Computed values

Within HSE06, V_Ti⁰ (site 2 of 3) in Ti3TaAl8 in Amm2 (36-atom cell) is found to have a density of states within about 0.4 eV of the Fermi energy of 0.311 states/eV per atom. Within HSE06, Fe3CoPd4Mn4Ni4 in P2/m is found to have a density of states within about 0.4 eV of the Fermi energy of 0.345 states/eV per atom, an electron spin polarization in an energy window around E_F of -38.56 % and a largest single-site spin moment (m_max) of 3.838 μ_B. Ba substituting for Sr in Sr2MgAg in Fm-3m (1 in 16) was studied in HSE06, where its density of states within about 0.4 eV of the Fermi energy equals 0.717 states/eV per atom. H_i⁰ in Cu9ZnGa2 in P4/mmm (48-atom cell) was studied in SG4, where its density of states within about 0.4 eV of the Fermi energy equals 0.280 states/eV per atom. Within r2SCAN, Ba3Sr2Ca in Cmmm is found to have a density of states within about 0.4 eV of the Fermi energy of 1.445 states/eV per atom. Within r2SCAN, Si_Cu in CaCuO2 in P4/mmm (1 in 8) is found to have a density of states within about 0.4 eV of the Fermi energy of 0.203 states/eV per atom. Ba2ZnAl2 in C2/m was studied in PBEsol, where its density of states within about 0.4 eV of the Fermi energy equals 0.777 states/eV per atom. Within HSE06, Cr4AuGeC2 in P-6m2 (remark: doubtful: a missing or small moment may come from starting with too little spin, or none) is found to have a density of states within about 0.4 eV of the Fermi energy of 0.556 states/eV per atom. Within rev-vdW-DF2, Nb3AlC2N2 in P3m1 is found to have a density of states within about 0.4 eV of the Fermi energy of 0.503 states/eV per atom. Within HSEsol, V_Cu⁰ in IrCu2Al4 in Cmmm (28-atom cell) is found to have a density of states within about 0.4 eV of the Fermi energy of 0.205 states/eV per atom. Within r²SCAN+rVV10, Mg_Zn in Y4Au3Zn in P4/mmm (1 in 4) is found to have a density of states within about 0.4 eV of the Fermi energy of 0.617 states/eV per atom. Within rVV10, Hf5Se9Te in P3m1 is found to have a density of states within about 0.4 eV of the Fermi energy of 0.197 states/eV per atom. Within LDA, Ta2NbW4 in Cm is found to have a density of states within about 0.4 eV of the Fermi energy of 0.652 states/eV per atom. Bi substituting for In (4-fold site) in Pt3In7 in Im-3m (1 in 28) was studied in r²SCAN+SOC, where its density of states within about 0.4 eV of the Fermi energy equals 0.246 states/eV per atom. Sr substituting for Ca in BaCaFe2O6 in P4/mmm (1 in 4) was studied in WC, where its density of states within about 0.4 eV of the Fermi energy equals 0.244 states/eV per atom, its electron spin polarization in an energy window around E_F equals -29.71 %, its M_tot per cell equals 28.13 μ_B and its largest single-site spin moment (m_max) equals 2.854 μ_B. Within OFR2, HfTi2VN4 in P4mm is found to have a density of states within about 0.4 eV of the Fermi energy of 0.548 states/eV per atom. CsCl-type ScPd was studied in EV93, where its density of states within about 0.4 eV of the Fermi energy equals 0.736 states/eV per atom. Within r2SCAN, Ag2CdPbTe4 in Fmm2 is found to have a density of states within about 0.4 eV of the Fermi energy of 0.308 states/eV per atom. Within PBEsol, Te_B in tetragonal Cr2B (1 in 8) is found to have a density of states within about 0.4 eV of the Fermi energy of 0.922 states/eV per atom. Within SCAN+rVV10, Pb_Ga (site 2 of 3) in Y2PdAu3Ga4 in C222 (1 in 12) is found to have a density of states within about 0.4 eV of the Fermi energy of 0.437 states/eV per atom. Within PBEsol, W4MoGe5Si5 in P1 is found to have a density of states within about 0.4 eV of the Fermi energy of 0.193 states/eV per atom. Within rVV10, Bi_Nb (site 1 of 2) in Hf2ZrNb2S10 in P3m1 (1 in 6) is found to have a density of states within about 0.4 eV of the Fermi energy of 0.377 states/eV per atom. Within PBEsol, Cu_Ga in GaAl5 in P-6m2 (1 in 4) (remark: doubtful) is found to have a density of states within about 0.4 eV of the Fermi energy of 0.369 states/eV per atom. Within PBEsol, V2Au in Fmmm is found to have a density of states within about 0.4 eV of the Fermi energy of 0.869 states/eV per atom, a Voigt–Reuss–Hill shear modulus of 61.83 GPa, a Hill-averaged Young's modulus of 168.4 GPa, a Poisson's ratio (Hill) of 0.362, a polycrystalline P-wave velocity of 4.973 km/s and a v_t (polycrystal) of 2.313 km/s.